tetragonal LaCu₂B₂C [No. 139] was studied in DFT (PBEsol) (remark: without LO-TO splitting), where its highest-frequency Γ mode without LO–TO splitting equals 1332 cm-1.

Within DFT (r2SCAN), tetragonal ScAl₄P₅ [No. 82] is found to have an atomic volume of 21.6 A^3/atom.

NiCo2SiGe [P-6m2] (at 6 GPa) was studied in revTPSS, where its DOS within ~0.2 eV of E_F equals 0.844 states/eV per atom.

orthorhombic TaNbFe [No. 74] was studied in DFT (LDA) (remark: doubtful: it includes the strain energy of another functional's geometry), where its E_form equals 0.00 eV/atom.

Within DFT (LDA), trigonal ScCu₃Ga₂O₆ [No. 164] (constrained to the ScCu₃In₂O₆ lattice) is found to have a computed bandgap energy of 0.15 eV.

monoclinic ordered BaAuAgSn₀.₅Ge₁.₅ [No. 5] was studied in DFT (PBEsol), where its DOS within ~0.4 eV of E_F equals 0.369 states/eV per atom, its polycrystalline shear modulus in the Voigt-Reuss-Hill approximation equals 33.54 GPa, its Hill-averaged Young's modulus equals 86.58 GPa, its ω_max(Γ) of the simulation cell equals 203.5 cm-1, its ν (Hill average) equals 0.291 and its polycrystalline longitudinal elastic wave velocity v_l equals 3.594 km s⁻¹.

Mo7Ir [Pm-3] was studied in DFT (r2SCAN), where its atomic volume equals 15.6 A^3/atom.

Within HSE12s+SOC, monoclinic BePb₂Sn₃Te₆ [No. 12] (remark: doubtful: the gap is so narrow that the bands may be crossed or inverted) is found to have a computed bandgap energy of 0.11 eV.